SevenNet-0 (machine-learned potential) gives YNiSi (space group I4₁md) a formation energy of -0.84 eV atom⁻¹.

HSE06 predicts that Rb₂InAuH₆ (space group I4/mmm) (remark: doubtful: it includes the strain energy of another functional's geometry) has a formation energy of 0.01 eV atom⁻¹.

PBEsol predicts that ordered AlP₀.₄As₀.₂Sb₀.₄ (space group R3m) has a formation energy of -0.29 eV atom⁻¹.

r2SCAN gives KIBr (space group Cm) a formation energy of -1.36 eV atom⁻¹.